1. MgNiN (P4₂/mmc, No. 131), manganese on the magnesium site, 1 in every 8 substituted: OFR2 DOS within ~0.4 eV of E_F 0.516 states/eV per atom, spin polarization around the Fermi energy -17.72 %, net spin magnetization integrated over the cell 1.541 μ_B, largest atomic spin magnetic moment 2.756 μ_B